Calculated properties

Formula & Case & Method & Cd–S_LG distance (LG: leaving group) [Å] & Magnitude of the imaginary frequency ν‡ [cm⁻¹] & Interatomic distance r(Cd-O) for the developing bond [Å] & ∠(incoming group···central atom–leaving group) [°] \\
\hline
fourth transition state in the aqueous oxidation of the Cd-S bond of Cd(OH)(H2O)2-SH (a cluster model of CdS) by Br2 & 3 further explicit waters, etchant at 1 mol/L, multistep oxidation; at this point: Cd-O forms and Cd-S breaks & B3LYP-D4/C-PCM & 3.195 & 60 & 2.526 & 65 \\